DFT results

Hg2SSe (I-42d), (110) surface, 8.5 Å film
functional: r2SCAN
nearest-neighbor distance averaged over all atoms: 2.524 Å
distance between the top and bottom atomic planes of the slab: 6.922 Å
smallest interatomic separation: 2.481 Å